Computed values

Formula; Case; Method; Remark; Result
perovskite SrZrO3 with 1 Zn and 2 Ta both substituting for Zr per 8 formula units; lowest-energy configuration found, zero stress, SG P-1, pseudocubic a ≤ b ≤ c, single-domain, 0 K, strain held fixed; LDA; not checked against measurements; "b-axis relative permittivity between −1 and +1 MV/cm 38.9; b-axis polarization induced by an electric field of 1 MV/cm 3.36 μC cm⁻²; energy storage density at 1 MV/cm along b 1.66 J/cm³"
TiO2:Ga,Cl (rutile, 1 Ga_Ti + 1 Cl_O in 16 f.u.); minimum-energy arrangement among those tried, cell and ions relaxed to zero stress, Cm, a ≤ b along the undistorted rutile axes, single-domain state, fixed cell, 0 K; LDA; "the same calculation in r2SCAN+rVV10 missed its lab check; the rutile cell can't hold a distortion that may lower it; the cell is polar, so this may be a frozen ferroelectric's response; undoped rutile TiO2 comes out much too soft"; "dielectric constant along c between fields of ±1 MV/cm 262; induced polarization at 1 MV/cm in the stiffer direction along the c axis 21.09 μC cm⁻²; dielectric energy density at 1 MV/cm along the stiffer of the ±c directions 9.07 J/cm³; polarization change ΔP from 0 to 1 MV/cm along the softer of the ±c directions 25.14 μC cm⁻²; ESD at 1 MV/cm (along c, softer polarity) 9.93 J/cm³"
perovskite BaTiO3 with 2 Ba replaced by Pb in a supercell of 8 formula units; one special quasirandom structure, relaxed to σ = 0, space group Cm, pseudocubic a ≤ b ≤ c, single-domain, T = 0 K, constant strain; r2SCAN+rVV10 with PBEsol's Born charges and ε∞; "this method missed its lab check; seems to include a switch that may be irreversible; the cell is polar, so this may be a frozen ferroelectric's response"; "b-axis relative permittivity between −1 and +1 MV/cm 253; b-axis induced polarization at E = 1 MV/cm (stiffer bias polarity) 8.72 μC cm⁻²; stored energy density at 1 MV/cm along the b axis for the stiffer field polarity 3.87 J/cm³; induced polarization ΔP at E = 1 MV/cm in the more polarizable sense of b 35.94 μC cm⁻²; energy stored per unit volume in a 1 MV/cm field along the softer of the ±b directions 7.17 J/cm³"
perovskite CaTiO3 with 1 La for Ca and 1 K for Ca in 8 formula units; lowest arrangement found, stress-free, space group R3, pseudocubic axes a ≤ b ≤ c, single domain at 0 K and fixed strain; r2SCAN+rVV10 with PBEsol's Born charges and ε∞; "this method missed its lab check; the perovskite cell's tilts and polarity may come from its cation order; seems to include a switch that may be irreversible; the cell is polar, so this may be a frozen ferroelectric's response; r2SCAN+rVV10 overestimates undoped CaTiO3's permittivity"; "dielectric constant along c between fields of ±1 MV/cm 329; induced polarization at 1 MV/cm in the stiffer direction along the c axis 8.56 μC cm⁻²; dielectric energy density at 1 MV/cm along the stiffer of the ±c directions 3.82 J/cm³; polarization change ΔP from 0 to 1 MV/cm along the softer of the ±c directions 49.50 μC cm⁻²; ESD at 1 MV/cm (along c, softer polarity) 3.72 J/cm³"
neodymium- and tantalum-doped TiO2 anatase (1 Nd and 1 Ta in place of titanium in 16 formula units); most stable configuration found, cell and ions fully relaxed, P1 symmetry, ideal anatase axes (a ≤ b), single-domain response at fixed strain, T = 0 K; GGA-PBEsol; "the same calculation in r2SCAN+rVV10 missed its lab check; functionals disagree on whether it's polar; seems to include a switch that may be irreversible; the cell is polar, so this may be a frozen ferroelectric's response"; "b-axis relative permittivity between −1 and +1 MV/cm 83.6; b-axis induced polarization at E = 1 MV/cm (stiffer bias polarity) 4.86 μC cm⁻²; stored energy density at 1 MV/cm along the b axis for the stiffer field polarity 2.39 J/cm³; induced polarization ΔP at E = 1 MV/cm in the more polarizable sense of b 9.76 μC cm⁻²; energy stored per unit volume in a 1 MV/cm field along the softer of the ±b directions 2.70 J/cm³"
perovskite SrHfO3 with 1 Hf replaced by C in a supercell of 8 formula units; zero stress, P1, pseudocubic a ≤ b ≤ c, monodomain, 0 K, clamped; LDA; not checked against measurements; "dielectric constant along c between fields of ±1 MV/cm 24.5; induced polarization at 1 MV/cm in the stiffer direction along the c axis 2.04 μC cm⁻²; dielectric energy density at 1 MV/cm along the stiffer of the ±c directions 1.01 J/cm³; polarization change ΔP from 0 to 1 MV/cm along the softer of the ±c directions 2.12 μC cm⁻²; ESD at 1 MV/cm (along c, softer polarity) 1.06 J/cm³"
rs-MgO (16-f.u. supercell, 4 Mg replaced with Zn); one quasi-random cell, stress-free, space group Fmm2, pseudocubic axes a ≤ b ≤ c, single domain at 0 K and fixed strain; r2SCAN+rVV10 with PBEsol's Born charges and ε∞; "not checked against measurements; r2SCAN+rVV10 misses the rise in permittivity seen in real (Be,Mg)O films"; "dielectric constant along a between fields of ±1 MV/cm 11.6; induced polarization P_ind (1 MV/cm, E ∥ a) 0.94 μC cm⁻²; energy-storage density W at E = 1 MV/cm (E ∥ a) 0.47 J/cm³"
perovskite CaTiO3 supercell of 8 formula units with 2 Ca replaced by Bi and another 1 Ca removed; lowest-energy configuration found, zero stress, space group Pm, pseudocubic axes a ≤ b ≤ c, single-domain response at 0 K and constant strain; LDA; "the same calculation in r2SCAN+rVV10 missed its lab check; the perovskite cell's tilts and polarity may come from its cation order; the cell is polar, so this may be a frozen ferroelectric's response; r2SCAN+rVV10 overestimates undoped CaTiO3's permittivity"; "b-axis relative permittivity between −1 and +1 MV/cm 121; b-axis induced polarization at E = 1 MV/cm (stiffer bias polarity) 10.50 μC cm⁻²; stored energy density at 1 MV/cm along the b axis for the stiffer field polarity 4.74 J/cm³; induced polarization ΔP at E = 1 MV/cm in the more polarizable sense of b 10.67 μC cm⁻²; energy stored per unit volume in a 1 MV/cm field along the softer of the ±b directions 4.84 J/cm³"
potassium- and Ta-codoped perovskite BaTiO3 (2 K for Ba, 2 Ta for Ti, 8 f.u.); one special quasirandom structure, relaxed to σ = 0, space group Cm, pseudocubic a ≤ b ≤ c, single-domain, T = 0 K, constant strain; r2SCAN+rVV10 with PBEsol's Born charges and ε∞; "this method missed its lab check; the cell is polar, so this may be a frozen ferroelectric's response"; "b-axis relative permittivity between −1 and +1 MV/cm 70.4; b-axis induced polarization at E = 1 MV/cm (stiffer bias polarity) 5.28 μC cm⁻²; stored energy density at 1 MV/cm along the b axis for the stiffer field polarity 2.49 J/cm³; induced polarization ΔP at E = 1 MV/cm in the more polarizable sense of b 7.01 μC cm⁻²; energy stored per unit volume in a 1 MV/cm field along the softer of the ±b directions 3.62 J/cm³"
perovskite BaZrO3 with 4 Hf for Zr in 8 formula units; one quasi-random cell, stress-free, space group P2/m, pseudocubic axes a ≤ b ≤ c, single domain at 0 K and fixed strain; GGA-PBEsol; "not checked against measurements; its symmetry isn't settled"; "b-axis relative permittivity between −1 and +1 MV/cm 49.2; b-axis polarization induced by an electric field of 1 MV/cm 4.27 μC cm⁻²; energy storage density at 1 MV/cm along b 2.13 J/cm³"
16-formula-unit rock-salt MgO supercell with 1 Hf_Mg and 1 V_Mg; lowest-energy configuration found, zero stress, SG I4/mmm, pseudocubic a ≤ b ≤ c, single-domain, 0 K, strain held fixed; GGA-PBEsol; "not checked against measurements; r2SCAN+rVV10 misses the rise in permittivity seen in real (Be,Mg)O films"; "dielectric constant along c between fields of ±1 MV/cm 12.0; induced polarization along c at 1 MV/cm 0.98 μC cm⁻²; energy storage density at 1 MV/cm along c 0.49 J/cm³"